Calculations on a near-interfacial (V_O + NH) defect in a-SiO$_{2}$/a-InGaZnO$_{4}$ heterostructure model 2 (in the amorphous InGaZnO$_{4}$, 0.5 Å away from interface 1) with HSE06 hybrid DFT (remark: one site in one model; the passivant doesn't stay bonded at the defect; includes a wider rearrangement of the stack; an unsure charge correction; this method missed its lab check) yield a thermodynamic charge-state transition energy (+6/+5) measured from the valence band top of amorphous InGaZnO$_{4}$ of 1.11 eV and a thermodynamic charge-state transition energy (+5/0) measured from the valence band top of amorphous InGaZnO$_{4}$ of 1.25 eV.
With TASK, we obtain for near-interface Ge_Ga plus H in an a-HfO$_{2}$/a-InGaZnO$_{4}$ stack (in the amorphous InGaZnO$_{4}$, 2.9 Å away from interface 1) (remark: one site in one model; one charge is only metastable; the glass itself may hold the carrier; includes a wider rearrangement of the stack; the same calculation in HSE06 missed its lab check) a thermodynamic charge-state transition energy (+2/+1) measured from the valence band top of amorphous InGaZnO$_{4}$ of 2.73 eV.